## ZrSSe (Se-Zr-S from the top) on ZrSe2 in the AbC AbC stacking, sites lettered from the bottom, anions in capitals, strained to a common lattice
r2SCAN+rVV10 results
remark: not checked against measurements
zone-center VBM energy with the top-side vacuum level set to zero: -5.989 eV
wavefunction weight on layer 1 from the bottom at the valence band edge Ev: 99 %
wavefunction weight on layer 2 from the bottom at the valence band edge Ev: 1 %
CB edge position (M point) vs. top vacuum level: -5.276 eV
layer-projected weight of the conduction band minimum (CBM) on layer 1 from the bottom: 78 %
layer-projected weight of the conduction band minimum (CBM) on layer 2 from the bottom: 22 %

## a bilayer of H-WSTe (S-W-Te from the bottom) on H-WSTe (Te-W-S from the bottom) in AbA BcB stacking, sites lettered from the bottom, anions in capitals
r2SCAN+rVV10 results
remark: not checked against measurements
zone-center VBM energy with the top-side vacuum level set to zero: -3.787 eV
wavefunction weight on layer 1 from the bottom at the valence band edge Ev: 47 %
wavefunction weight on layer 2 from the bottom at the valence band edge Ev: 53 %
EC(K) − E_vac,top: -3.190 eV
layer-projected weight of the conduction band minimum (CBM) on layer 1 from the bottom: 100 %
layer-projected weight of the conduction band minimum (CBM) on layer 2 from the bottom: 0.00 %

## antiparallel bilayer of boron phosphide in Ab Ba stacking, sites lettered from the bottom, anions in capitals
r2SCAN+rVV10 results
remark: not checked against measurements
E_VBM relative to the top-surface vacuum level, at k = Γ + 0.94(K − Γ): -5.299 eV
wavefunction weight on layer 1 from the bottom at the valence band edge Ev: 50 %
wavefunction weight on layer 2 from the bottom at the valence band edge Ev: 50 %
conduction band minimum relative to the vacuum above (at 0.88 of the way from M to K): -4.225 eV
layer-projected weight of the conduction band minimum (CBM) on layer 1 from the bottom: 50 %
layer-projected weight of the conduction band minimum (CBM) on layer 2 from the bottom: 50 %

## bilayer of HfSSe (S-Hf-Se from the bottom) on SnS2 in AbC BaC stacking, sites lettered from the bottom, anions in capitals, strained to a common lattice
DFT (LDA) results
remark: not checked against measurements
valence-band maximum (VBM) vs. vacuum above the slab: -5.842 eV
CB edge position vs. top vacuum level: -5.452 eV

## 2L WSi2N4 (parallel, AbBcBbA BcCaCcB), under a vertical pressure of 2 GPa, sites lettered from the bottom, anions in capitals
rev-vdW-DF2 with spin-orbit coupling results
remark: not checked against measurements
zone-center VBM energy with the top-side vacuum level set to zero: -5.106 eV
wavefunction weight on layer 1 from the bottom at the valence band edge Ev: 94 %
wavefunction weight on layer 2 from the bottom at the valence band edge Ev: 6 %
EC(K) − E_vac,top: -3.302 eV
layer-projected weight of the conduction band minimum (CBM) on layer 1 from the bottom: 0.00 %
layer-projected weight of the conduction band minimum (CBM) on layer 2 from the bottom: 100 %

## bilayer of GaSe-type Ga2SSe (S-Ga-Ga-Se from the bottom) on H-MoTe2 in AbA BccB stacking, sites lettered from the bottom, anions in capitals, strained to a common lattice
rev-vdW-DF2 results
remark: not checked against measurements
valence-band maximum (VBM) vs. vacuum above the slab: -4.986 eV
CB edge position vs. top vacuum level: -4.010 eV

## an SnS-type monolayer of Si2SSe (Si and S above, Si and Se below), relaxed from a polar start
DFT-r2SCAN results
remark: not checked against measurements; another form is lower than the polar one
valence-band maximum (VBM) vs. vacuum above the slab: -5.436 eV
CB edge position vs. top vacuum level: -3.901 eV

## MoS2 (6 layers, AbA CaC AbA CaC AbA BcB), sites lettered from the bottom, anions in capitals
rev-vdW-DF2 with spin-orbit coupling results
remark: not checked against measurements
zone-center VBM energy with the top-side vacuum level set to zero: -5.594 eV
wavefunction weight on layer 1 from the bottom at the valence band edge Ev: 2 %
wavefunction weight on layer 2 from the bottom at the valence band edge Ev: 12 %
wavefunction weight on layer 3 from the bottom at the valence band edge Ev: 25 %
wavefunction weight on layer 4 from the bottom at the valence band edge Ev: 28 %
wavefunction weight on layer 5 from the bottom at the valence band edge Ev: 25 %

## monolayer GaS supported by a polar CuGaP2Se6 monolayer, √3×√3 on 1×1 cells, rotated by 30°, the polar layer strained to fit, the polar layer's dipole towards GaS, which lies on its side with the Cu
rev-vdW-DF2 with spin-orbit coupling results
remark: not checked against measurements
EV − E_vac(top) at Γ in the supercell's folded Brillouin zone: -5.378 eV
wavefunction weight on layer 1 from the bottom at the valence band edge Ev: 100 %
wavefunction weight on layer 2 from the bottom at the valence band edge Ev: 0.00 %
conduction band edge position at the folded-zone centre, referred to the vacuum above the upper surface: -4.559 eV
layer-projected weight of the conduction band minimum (CBM) on layer 1 from the bottom: 86 %
layer-projected weight of the conduction band minimum (CBM) on layer 2 from the bottom: 14 %

## monolayer AlInS3 in the α-In2Se3 structure with atomic sequence S–Al–S–In–S from bottom to top, relaxed from a polar start, fourfold metal below and sixfold above
DFT (LDA) results
remark: not checked against measurements; another form is lower than the polar one
valence-band maximum (VBM) vs. vacuum above the slab: -6.962 eV
CB edge position vs. top vacuum level: -5.479 eV

## bilayer of ZrSSe (Se-Zr-S from the bottom) on PtSe2 in AbC AcB stacking, sites lettered from the bottom, anions in capitals, strained to a common lattice
rev-vdW-DF2 with spin-orbit coupling results
remark: not checked against measurements; rough, as the gap is nearly or fully closed
E_VBM relative to the top-surface vacuum level, at k = Γ + 0.24(K − Γ): -5.494 eV
wavefunction weight on layer 1 from the bottom at the valence band edge Ev: 85 %
wavefunction weight on layer 2 from the bottom at the valence band edge Ev: 15 %
CB edge position (M point) vs. top vacuum level: -5.347 eV
layer-projected weight of the conduction band minimum (CBM) on layer 1 from the bottom: 1 %
layer-projected weight of the conduction band minimum (CBM) on layer 2 from the bottom: 99 %

## bilayer of GaSe-type GaInSe2 (Se-Ga-In-Se from the bottom) on GaSe-type GaInSe2 (Se-In-Ga-Se from the bottom) in AbbA BccB stacking, sites lettered from the bottom, anions in capitals
rev-vdW-DF2 with spin-orbit coupling results
remark: not checked against measurements
E_VBM relative to the top-surface vacuum level, at k = Γ + 0.15(K − Γ): -5.850 eV
wavefunction weight on layer 1 from the bottom at the valence band edge Ev: 48 %
wavefunction weight on layer 2 from the bottom at the valence band edge Ev: 52 %
CBM energy at the Γ point referenced to the top-surface vacuum level: -4.921 eV
layer-projected weight of the conduction band minimum (CBM) on layer 1 from the bottom: 48 %
layer-projected weight of the conduction band minimum (CBM) on layer 2 from the bottom: 52 %